Computed values

Q: What does DFT (r2SCAN) give for TiNi4P2 (No. 136)?
A: The a-axis lattice constant is 6.776 angstrom, the c-axis lattice parameter is 3.513 angstrom, the D_calc is 7.096 g/cc, the ⟨d_NN⟩ is 2.253 angstrom and the minimum nearest-neighbour distance is 2.184 angstrom.

Q: What does DFT (r2SCAN) give for the point defect Cu_W in monoclinic zinc tungstate (substitution level 1/4)?
A: The a-axis lattice constant is 4.620 angstrom, the cell length b is 5.708 angstrom, the c-axis lattice parameter is 4.932 angstrom, the average bond length at the dopant site (6 nearest neighbors) is 1.928 angstrom and the relative change in volume per atom is -1.077 %.

Q: What does DFT (r2SCAN) give for the point defect Sn_In (site 4 of 4) in In4Ga2As3Sb3 (No. 156) (substitution level 1/12)?
A: The a-axis lattice constant is 4.403 angstrom, the c-axis lattice parameter is 21.53 angstrom, the average bond length at the dopant site (4 nearest neighbors) is 2.739 angstrom and the relative change in volume per atom is 0.767 %.

Q: What does DFT (r2SCAN) give for the point defect Si_Ge in Mg2Cu3Ge (No. 166) (substitution level 1/4)?
A: The a-axis lattice constant is 5.006 angstrom, the c-axis lattice parameter is 11.91 angstrom, the average bond length at the dopant site (6 nearest neighbors) is 2.412 angstrom and the relative change in volume per atom is -0.950 %.

Task: estimate the DFT (r2SCAN) result for the point defect Pt_Hf (12-fold site) in Hf5Te4 (No. 87) (4% Pt doping).
Answer: a-axis lattice constant 10.72 angstrom, c-axis lattice parameter 3.769 angstrom, average bond length at the dopant site (12 nearest neighbors) 3.075 angstrom and relative change in volume per atom -0.635 %

Task: estimate the DFT (r2SCAN) result for the point defect Ni_Pt in CoPt3 (No. 221) (substitution level 1/24).
Answer: a-axis lattice constant 3.858 angstrom, average bond length at the dopant site (12 nearest neighbors) 2.690 angstrom and relative change in volume per atom -0.884 %

Task: estimate the DFT (r2SCAN) result for Pb substituting for Sb (8-fold site) in YbMnSb2 (P4/nmm) (1 in 16).
Answer: a-axis lattice constant 4.326 angstrom, c-axis lattice parameter 10.64 angstrom, average bond length at the dopant site (8 nearest neighbors) 3.182 angstrom and relative change in volume per atom 0.517 %

Task: estimate the DFT (r2SCAN) result for the point defect Ti_Cr in CrCo2Zn2 (No. 139) (substitution level 1/5).
Answer: a-axis lattice constant 2.622 angstrom, c-axis lattice parameter 17.09 angstrom, average bond length at the dopant site (12 nearest neighbors) 2.554 angstrom and relative change in volume per atom 1.696 %

Task: estimate the DFT (r2SCAN) result for Ga3Al3P2As4 (No. 25).
Answer: a-axis lattice constant 3.962 angstrom, cell length b 11.89 angstrom and c-axis lattice parameter 5.598 angstrom

Task: estimate the DFT (r2SCAN) result for the point defect Al_Si (4-fold site) in SrRuSi3 (No. 107) (substitution level 1/27).
Answer: a-axis lattice constant 4.221 angstrom, c-axis lattice parameter 10.22 angstrom, average bond length at the dopant site (4 nearest neighbors) 2.577 angstrom and relative change in volume per atom 0.341 %

Q: What does DFT (r2SCAN) give for Ge substituting for Ga (site 1 of 2) in Ga2Al4P3As3 (P3m1) (1 in 8)?
A: The a-axis lattice constant is 3.937 angstrom, the c-axis lattice parameter is 19.41 angstrom, the average bond length at the dopant site (4 nearest neighbors) is 2.461 angstrom and the relative change in volume per atom is 0.345 %.

Task: estimate the DFT (r2SCAN) result for the point defect Zr_Hf (site 1 of 3) in Hf5C4N (No. 12) (substitution level 1/15).
Answer: a-axis lattice constant 5.658 angstrom, cell length b 16.36 angstrom, c-axis lattice parameter 3.272 angstrom, average bond length at the dopant site (6 nearest neighbors) 2.319 angstrom and relative change in volume per atom 0.289 %

Q: What does DFT (r2SCAN) give for the point defect Sn_V in CV2 (No. 164) (substitution level 1/18)?
A: The a-axis lattice constant is 2.899 angstrom, the c-axis lattice parameter is 4.561 angstrom, the average bond length at the dopant site (3 nearest neighbors) is 2.287 angstrom and the relative change in volume per atom is 2.874 %.

Task: estimate the DFT (r2SCAN) result for YSc3C2S2 (No. 156).
Answer: a-axis lattice constant 3.516 angstrom and c-axis lattice parameter 12.18 angstrom

Task: estimate the DFT (r2SCAN) result for the point defect Ga_W in WRh3 (No. 194) (25% Ga doping).
Answer: a-axis lattice constant 5.450 angstrom, c-axis lattice parameter 4.350 angstrom, average bond length at the dopant site (12 nearest neighbors) 2.716 angstrom and relative change in volume per atom -0.383 %

Q: What does r²SCAN+D3(BJ) give for the point defect Bi_Te in 1T-niobium ditelluride (5.56% Bi doping) (remark: doubtful: the cells may differ in a second way, such as a distortion that only some of them made, so their differences needn't come from the stated change)?
A: The a-axis lattice constant is 3.682 angstrom, the c-axis lattice parameter is 6.816 angstrom, the average bond length at the dopant site (3 nearest neighbors) is 2.941 angstrom and the relative change in volume per atom is -0.964 %.